At the rSCAN level, tetragonal TiHfBaSrO6 in P4/mmm, No. 123 shows an effective mass of electrons of 0.71 m₀.
According to r2SCAN+D3(BJ), triclinic Bi3As5O12 in P1, No. 1 has an effective mass of electrons of 1.22 m₀.
According to DFT-PBE, cubic CsKPtF6 (cesium potassium platinum fluoride) in F-43m, No. 216 has an effective mass of electrons of 2.63 m₀.
According to DFT-PBE, monoclinic ordered Zr0.5Ti0.5O2 in C2/m, No. 12 (uniaxial strain ∥ [010]: +2.4%) (remark: doubtful) has an effective mass of electrons of 2.39 m₀.
According to DFT-PBEsol, tetragonal Pb2AlNbO6 (lead aluminum niobium oxide) in P4/mmm, No. 123 (remark: doubtful) has an effective mass of electrons of 0.41 m₀.
At the DFT-r2SCAN level, tetragonal Sr2ZrSnO6 (strontium zirconium tin oxide) in I4/m, No. 87 shows an effective mass of electrons of 0.53 m₀.
At the DFT-PBE level, monoclinic SnSc2SiO7 in Cm, No. 8 shows an effective mass of electrons of 0.65 m₀.
At the PBEsol+D3 level, wurtzite magnesium monoxide (under 3 GPa) shows an effective mass of electrons of 0.35 m₀.
At the PBE+D3(BJ) level, hexagonal ordered GaTe0.5Se0.5 in P-6m2, No. 187 (uniaxial strain ∥ [1-100]: -2%) (remark: doubtful: the gap is so narrow that the bands may be inverted) shows an effective mass of electrons of 0.07 m₀.
At the r2SCAN+D3(BJ) level, trigonal BaNa2S2 (barium sodium sulfide) in P-3m1, No. 164 shows an effective mass of electrons of 0.66 m₀.
At the DFT-PBE level, orthorhombic Li2BiNbO6 (lithium bismuth niobium oxide) in Amm2, No. 38 (remark: doubtful) shows an effective mass of electrons of 0.66 m₀.
At the DFT (LDA) level, InGaScAlO6 in R3 (+1% uniaxial strain along [0001], other dimensions held) shows an effective mass of electrons of 0.35 m₀.
At the revPBE level, rhombohedral TlLaSSe in R3m, No. 160 shows an effective mass of electrons of 0.91 m₀.
According to DFT-PBE, cubic AlSb (aluminium antimonide) in F-43m, No. 216 (+3% isotropic strain within the (111) plane) has an effective mass of electrons of 0.16 m₀. As measured, unstrained AlSb (F-43m) has an electron mass of 0.3 m_e (approximate).
According to WC, monoclinic SnTi2O6 (tin titanium oxide) in C2, No. 5 (remark: doubtful) has an effective mass of electrons of 1.94 m₀.
At the DFT-PBE level, tetragonal ordered GaP0.4As0.6 in I-4m2, No. 119 (-2.4% (001) biaxial strain, out-of-plane dimension fixed) shows an effective mass of electrons of 0.06 m₀.
According to DFT-PBEsol, yavapaiite-type BaGeP2O8 has an effective mass of electrons of 0.64 m₀.
According to DFT (LDA), trigonal ordered Ga0.5Al0.5P in P3m1, No. 156 (+2.4% isotropic strain within the (11-20) plane) (remark: doubtful) has an effective mass of electrons of 0.28 m₀.
At the DFT-r2SCAN level, a 2D form of SnGeHf2O6 (+0.5% in-plane biaxial strain) shows an effective mass of electrons of 1.16 m₀.
According to DFT-PBE, double perovskite strontium magnesium tungstate in I4/m, No. 87 has an effective mass of electrons of 1.24 m₀.
According to PBE+D3(BJ), rhombohedral Bi2Te3 (dibismuth tritelluride) in R-3m, No. 166 (-1.5% isotropic strain within the (0001) plane) has an effective mass of electrons of 0.09 m₀. Experimentally, unstrained Bi2Te3 (tetradymite, R-3m) has an electron mass of 0.58 m_e (density-of-states).
According to DFT-PBE, cubic ordered W0.5Mo0.5O3 in Fm-3m, No. 225 (remark: doubtful: the gap is so narrow that the bands may be inverted) has an effective mass of electrons of 0.22 m₀.
At the PBE+D3(BJ) level, WMo3S7Se in P3m1 (+1% biaxial strain in the (0001) plane) shows an effective mass of electrons of 0.65 m₀.
According to DFT-PBE, monoclinic Cd2GeSiN4 in Pc, No. 7 (with the lattice vectors of Cd2SnSiN4) has an effective mass of electrons of 0.15 m₀.